r2SCAN meta-GGA run on triclinic Tl2MgNiAl10F36 [P-1, #2] finished: bulk elastic modulus = 57 GPa
r2SCAN+rVV10 run on cubic cadmium polonide [F-43m, #216] finished: bulk elastic modulus = 37 GPa
r2SCAN meta-GGA run on rhombohedral Pb3Sb4O9 [R3c, #161] finished: bulk elastic modulus = 25 GPa
r2SCAN meta-GGA run on rhombohedral Sn3GeTe4 [R3m, #160] finished: bulk elastic modulus = 30 GPa
r2SCAN+U run on tetragonal NbWO5 [P4/n, #85] finished: bulk elastic modulus = 37 GPa
r2SCAN meta-GGA run on quartz-type germanium oxide finished: bulk elastic modulus = 41 GPa; vs lab value: bulk modulus 26.5 GPa (quartz structure, isothermal, fitted pressure derivative 16.8, static compression)
r2SCAN meta-GGA run on cubic neodymium digermanate [Fd-3m, #227] finished: bulk elastic modulus = 202 GPa
r2SCAN+rVV10 run on Ti2PTe2 [R-3m] finished: bulk elastic modulus = 45 GPa
r2SCAN meta-GGA run on hexagonal V2MoC3 [P6_3/mmc, #194] finished: bulk elastic modulus = 332 GPa
r2SCAN+rVV10 run on rhombohedral Ti4Ge2N7 [R-3m, #166] finished: bulk elastic modulus = 152 GPa
r2SCAN+rVV10 run on ZnIn2TeS3 [P2/m] finished: bulk elastic modulus = 37 GPa
DFT (PBEsol) run on orthorhombic Hf2BeB [Amm2, #38] finished: bulk elastic modulus = 154 GPa
r2SCAN meta-GGA run on tetragonal Dy2Ni2Sn [P4/mbm, #127] finished: bulk elastic modulus = 95 GPa
r2SCAN meta-GGA run on CaSiTeO6 [P21/c] finished: bulk elastic modulus = 92 GPa
r2SCAN meta-GGA run on orthorhombic Sc2Au3Ga5 [Cmc2_1, #36] finished: bulk elastic modulus = 109 GPa
DFT (PBEsol) run on cubic Li12Al3Si4 [I-43d, #220] finished: bulk elastic modulus = 36 GPa